DFT results

r²SCAN ΔSCF on r²SCAN+rVV10 geometries predicts that a C atom (in C9H9O3Ru; bonded to 2 H, C and Ru; C-C 1.43 Å, C-Ru 2.18 Å) of the adsorbed product of the step Ru(dmbd)(CO)3 → C9H9O3Ru* + H* (Ru(dmbd)(CO)3 dissociates at a C-H bond of one of the diene's methyls; dmbd = 2,3-dimethylbutadiene) on clean Pt(111) (adsorbate coverage of 0.94 per nm²) (remark: not checked against measurements; the program warned about the relaxation's electronic state; the product may have lower forms) has an initial-state part of the C 1s shift (relative to C bonded to 2 H, C and Ru in gaseous Ru(dmbd)(CO)3, after adding the adsorbate-free surface's work function) of 1.93 eV.